Ba2Pd3SiZn4 [C222] by DFT-r2SCAN → calculated band-gap energy 0.00 eV
Mn<sub>5</sub>Ga<sub>2</sub>Ge [I-4m2] by DFT-HSE06 (remark: not the ground state) → formation energy per atom -0.02 eV/atom
Li<sub>3</sub>POSe<sub>3</sub> [Cm] by DFT-PBEsol → formation energy per atom -1.14 eV/atom
Ag<sub>4</sub>Ni<sub>5</sub> [I4/mmm] by MACE-MPA-0 (machine-learned potential) → C<sub>44</sub> 59.15 GPa, ν (Hill average) 0.351, speed of sound (longitudinal, polycrystalline) 4.178 km s⁻¹, shear sound speed (polycrystalline) 2.002 km s⁻¹, Debye temperature derived from elastic moduli 277.6 K
hafnium triselenide [P2<sub>1</sub>/m], uniaxial [100] strain of +2%, laterally clamped by HSE06+D3 → average nearest-neighbor distance 2.518 angstrom, smallest first-neighbour distance of selenium 2.343 angstrom, distance from Se to its farthest first-shell neighbor 2.899 angstrom
Co<sub>3</sub>Zn<sub>4</sub> [R-3m] by PBEsol+SOC (remark: doubtful: the cells may differ in a second way, such as a distortion that only some of them made, so their differences needn't come from the stated change) → average DOS within approximately ±0.2 eV of the Fermi level 1.026 states/eV per atom
vanadium(III) iodide [C2/m] by HSE06+D3(BJ) → largest single-site spin moment (m<sub>max</sub>) 2.058 Bohr magnetons
Ba<sub>3</sub>SrNb<sub>2</sub>O<sub>9</sub> [P-3m1], -1.2% uniaxial strain parallel to [11-20] by DFT-r2SCAN → average strain perpendicular to the loading direction 0.423 %
Ta4SnC2Se [P-6m2], +3% uniaxial strain along [1-100], other dimensions held by DFT-PBEsol → calculated band-gap energy 0.00 eV
ScPbIO<sub>6</sub> [P312], lattice fixed to that of GaPbIO<sub>6</sub> by DFT-r2SCAN → average nearest-neighbor distance 1.961 angstrom, mean Sc-site bond distance (CN = 6) 2.064 angstrom
Cu<sub>2</sub>ZnSiTe<sub>4</sub> [Fmm2] by PBE0 → median of the energy distribution of optical transitions 5.256 eV
Hf<sub>3</sub>PtSe<sub>8</sub> [P-1], ordered, space group P-1 by BEEF-vdW → calculated band-gap energy 0.26 eV
CrMn<sub>2</sub>Ir [Fm-3m] by PBEsol+DMFT → long-time d-shell moment in the paramagnet (maximum over sites) 4.004 Bohr magnetons, largest instantaneous d-shell moment m<sub>inst</sub> 4.151 Bohr magnetons
Sn<sub>4</sub>As<sub>3</sub>P [Pm-3m] by DFT-PBEsol (remark: without LO-TO splitting) → highest-frequency Γ mode without LO–TO splitting 176 cm^-1
C<sub>14</sub>H<sub>4</sub>Te<sub>12</sub> [P2<sub>1</sub>] by HSE06+D3 → mass per unit volume 4.219 g/cm³, average nearest-neighbor distance 1.572 angstrom, a-axis length 7.050 angstrom, b-axis lattice constant 19.21 angstrom, unit-cell parameter c 10.40 angstrom, cell angle beta (conventional cell) 107.9 degrees
MgSn<sub>3</sub>C [Pm-3m] by PET-MAD-S 1.6 (machine-learned potential) → min. optical phonon freq. at Γ (imag. as negative) -89.43 cm^-1
C<sub>5</sub>H<sub>10</sub>N<sub>2</sub>Te<sub>2</sub> [C2/c], pressure: 6 GPa by TASK → calculated band-gap energy 1.49 eV
DyZnSi [P-6m2] by PBEsol+SOC → average DOS within approximately ±0.2 eV of the Fermi level 2.402 states/eV per atom, largest single-site spin moment (m<sub>max</sub>) 4.593 Bohr magnetons, maximum magnitude of the site-projected orbital moment 2.658 Bohr magnetons
B2 stannous telluride by WC → average DOS within approximately ±0.2 eV of the Fermi level 0.700 states/eV per atom, Fermi-surface average of v<sub>F</sub> 8.104 10⁵ m/s
Mg<sub>4</sub>ZrTiO<sub>8</sub> [P-1] by DFT-r2SCAN → calculated band-gap energy 3.42 eV
AgZnGaS<sub>3</sub> [Cm], -2% (001) biaxial strain by r2SCANh → calculated band-gap energy 1.92 eV
BaGd<sub>2</sub>Se<sub>3</sub> [P-3m1], lattice fixed to that of BaLa<sub>2</sub>Se<sub>3</sub> by PBEsol+SOC → magnetic moment per atom 2.25 μ_B/atom
W<sub>2</sub>S<sub>3</sub>Se [R3m], ordered R3m structure with 5% unlike-atom pairs by HISS+SOC (remark: doubtful: it includes the strain energy of another functional's geometry) → relative energy vs. the R3m ordering with 20% heteroatomic pairs -0.061 meV per atom
C<sub>4</sub>H<sub>12</sub>Br<sub>6</sub>O<sub>4</sub>Ta<sub>2</sub> [P-1], pressure: 1 GPa by r2SCAN+D3(BJ) → min. optical phonon freq. at Γ (imag. as negative) 33.09 cm^-1